Calculated properties

## NbMo3Se6Te2 [P3m1], I substituting for Te (site 1 of 2), 1 out of 8
r2SCAN+SOC results
remark: doubtful: it includes the strain energy of another functional's geometry
energy of substitution: 1.04 eV

## Ti2Ni [Fd-3m], Pb substituting for Ti (14-fold site), 1 out of 16
PET-OMat-S (machine-learned potential) results
energy of substitution: 0.39 eV

## Al6AsP5 [Cm], Ge substituting for P (site 2 of 3), 1 out of 15
PET-OMat-S (machine-learned potential) results
energy of substitution: 2.17 eV

## NbMoSn4 [I4/mcm], Sb substituting for Sn, 1 out of 16
rev-vdW-DF2 results
remark: doubtful: it includes the strain energy of another functional's geometry
energy of substitution: -0.13 eV

## ThFe2Ge2 [I4/mmm], Si substituting for Ge, 1 out of 10
GGA-PBEsol results
energy of substitution: -0.56 eV

## SnGe4Si [Pm], In substituting for Sn (next to 3 Ge and 1 Si), 1 in 4
HSE results
remark: doubtful: it includes the strain energy of another functional's geometry
energy of substitution: 0.47 eV

## ZrNi3Ge2 [P63/mmc], Hf substituting for Zr, 1 in 6
r²SCAN results
energy of substitution: 0.34 eV

## Mg2Hf2Pt3 [R3m], Cd substituting for Mg (13-fold site), 1 in 8
r²SCAN results
energy of substitution: 0.78 eV

## Pb8SSe3Te4 [R-3m], Cl substituting for Se, 1 out of 6
BLYP results
remark: doubtful: it includes the strain energy of another functional's geometry
energy of substitution: -0.24 eV

## La2Zn3GaGe4 [C222], Sr substituting for La, 1 out of 6
r²SCAN results
energy of substitution: 0.28 eV

## YSc2GaN4 [Pm], Mg substituting for Sc (site 2 of 2), 1 out of 8
HSE results
remark: doubtful: it includes the strain energy of another functional's geometry
energy of substitution: 4.28 eV

## YScN2 [Cmmm], C substituting for N (site 4 of 4), 1 out of 24
GGA-PBEsol results
energy of substitution: 4.04 eV

## Cd2Hg2STe3 [Pmm2], As substituting for Te (site 1 of 3), 1 out of 12
vdW-DF2 results
remark: doubtful: it includes the strain energy of another functional's geometry
energy of substitution: 1.06 eV

## A15 V3Ir [Pm-3n], Pt substituting for V, 1 in 24
GGA-PBEsol results
energy of substitution: 0.22 eV

## In5GaAs4Sb2 [P3m1], Ge substituting for As (site 1 of 4), 1 out of 12
GGA-PBEsol results
energy of substitution: 0.96 eV

## Mo5Sb4 [I4/m], Si substituting for Sb, 1 out of 12
r2SCAN+rVV10+SOC results
remark: doubtful: it includes the strain energy of another functional's geometry
energy of substitution: -0.51 eV

## GaAl3N2Sb2 [Cmm2], S substituting for Sb, 1 in 8
r²SCAN results
energy of substitution: -1.44 eV

## KLi3Ta4O12 [Im-3], S substituting for O, 1 out of 24
r²SCAN results
remark: doubtful: it includes the strain energy of another functional's geometry
energy of substitution: 4.52 eV

## FeIr3 [P4/mmm], Mg substituting for Ir (site 1 of 2), 1 in 24
HSE results
energy of substitution: -0.12 eV

## Cu2ZnIn2S5 [P1], Hg substituting for In (site 1 of 2), 1 out of 8
AM05 results
remark: doubtful: it includes the strain energy of another functional's geometry
energy of substitution: 1.26 eV

## In2Ga2Al3N7 [Cm], Mg substituting for Al (site 3 of 3), 1 out of 6
PET-OMat-S (machine-learned potential) results
energy of substitution: 2.37 eV

## Rb2Cu2TiTe4 [C222], Sb substituting for Te, 1 in 16
HSE results
energy of substitution: 1.76 eV

## Ru2CoAl3 [Fmmm], Ga substituting for Al (next to 2 Co and 6 Ru), 1 out of 12
GGA-PBEsol results
energy of substitution: 0.60 eV

## SrTiO3 [R-3c], Ba substituting for Sr, 1 in 8
MACE-MPA-0+D3(BJ) (machine-learned potential) results
energy of substitution: 0.46 eV